Computed values

Calculations on an ordered monolayer of the phosphonic acid C6H6F9O3P (R-PO(OH)2 → RPO3H* + H*, R = 1H,1H,2H,2H-perfluorohexyl, H* on a surface anion) on bare GaN(10-10) with rev-vdW-DF2 (remark: this kind of calculation missed its lab check; at one density or more, protons moved, so the layer isn't quite the equation's product) yield a SAM packing density with the lowest energy per adsorbate (2.03 vs 2.43 vs 3.04) of 2.03 molecules/nm².
Calculations on an ordered monolayer of the carboxylic acid C8H8O2 (R-COOH → RCOO* + ½ H2, R = benzyl) on unmodified aluminum (111) with rev-vdW-DF2 (remark: this kind of calculation missed its lab check) yield a SAM packing density with the lowest energy per adsorbate (3.63 vs 4.15 vs 4.84) of 3.63 molecules/nm².
With optB88-vdW on rev-vdW-DF2 geometries, we obtain for an ordered monolayer of C6H6O (R-OH → RO* + ½ H2, R = phenyl) on unmodified tantalum (110) (remark: this kind of calculation missed its lab check; at one density or more, a ring has leant over, and binds through its carbons) a SAM packing density with the lowest energy per adsorbate (3.72 vs 4.35 vs 5.21) of 3.72 molecules/nm².
With BEEF-vdW on rev-vdW-DF2 geometries, we obtain for an ordered monolayer of the alcohol C12H26O (R-OH → RO* + ½ H2, R = dodecyl) on bare (110) surface of RuAl (remark: this kind of calculation missed its lab check; r2SCAN+rVV10's magnetism here may be an artefact) a SAM packing density with the lowest energy per adsorbate (3.19 vs 3.99 vs 5.32) of 3.99 molecules/nm².
Calculations on an ordered monolayer of the thiol C12H23F3S (R-SH → RS* + H*, R = 12,12,12-trifluorododecyl, H* on a surface anion) on bare rutile SnO2(110) with optB88-vdW on rev-vdW-DF2 geometries (remark: this kind of calculation missed its lab check; sensitive to the slab's thickness) yield a SAM packing density with the lowest energy per adsorbate (2.33 vs 3.11 vs 4.66) of 2.33 molecules/nm².